Computed values

| crystal | symmetry | theory | ΔH_f [eV per atom] | experiment |
|---|---|---|---|---|
| Li4Pt3Si | R32 | r²SCAN | -0.75 | - |
| GaPtMo3N | P213 | r²SCAN | -0.43 | - |
| U2Tl3RbSe6 | C2/m | r2SCAN+rVV10 | -1.13 | - |
| ordered Rb1.5Li0.5CdH4 | P-3m1 | r²SCAN | -0.22 | - |
| ThPtSn | F-43m | r²SCAN | -1.18 | - |
| C5H8N4O | P21/c | r2SCAN+rVV10 | -0.19 | - |
| V2RuPaO8 | Cmmm | r2SCAN+U | -2.57 | - |
| PuRbO3 | Pm-3m | r2SCAN+U | -2.75 | - |
| Pd12Fe3Mg | P4/mmm | r²SCAN | -0.23 | - |
| Be2AgRbF6 | C2/c | r²SCAN | -2.97 | - |
| Na2HPO4 | P21/c | r²SCAN | -2.17 | Na2HPO4 (P21/m): formation enthalpy = -1748.1 kJ/mol (298 K) |
| TiIn2CsI6 | Cm | r2SCAN+U+rVV10 | -0.94 | - |
| Sn3CuZr5 | P63/mcm | r²SCAN | -0.59 | - |
| AlCu2Ni4 | P21/m | r²SCAN | -0.17 | - |
| Cu3K2CsP2 | R-3m | r2SCAN+rVV10 | -0.42 | - |
| PdNiSr2As4 | Amm2 | r²SCAN | -0.84 | - |
| AuS2Br | C2221 | r2SCAN+rVV10 | -0.08 | - |
| Ir5Rh2Ni2 | C2/m | r²SCAN | 0.03 | - |
| Zn2Pd2La3Ge4 | Immm | r²SCAN | -0.86 | - |
| FrSrAs | P4/nmm | r2SCAN+rVV10 | -0.99 | - |
| Al3NiY4 | P4/mmm | r²SCAN | -0.40 | - |
| Zn3Cu2PtHf3 | P-62m | r²SCAN | -0.42 | - |
| BeZn3Te4 | P-43m | r2SCAN+rVV10 | -0.50 | - |
| FrBi(CO3)2 | C2/c | r²SCAN | -1.57 | - |